First-principles data

PBEsol on rescaled r2SCAN geometries predicts that (111) cleavage through a layer of substitutional C on Si sites in Si (elemental silicon) (Fd-3m, #227) (C areal density 1.95 nm⁻², i.e. 1 per 4 in-plane primitive cells, uncharged cell, interlayer spacing 2.36 Å at the cut) (remark: not checked against measurements; may be of another magnetic state; may depend on the slab's thickness; less certain, as the guest may lift the face's reconstruction) has a segregation energy per C atom from the bulk to the relaxed fracture surface (negative for an embrittler) of -0.41 eV, a relative change in relaxed work of separation with respect to the pure crystal of -4.5 % and a relaxed work of separation W_sep (both surfaces combined) of 2.71 J/m2.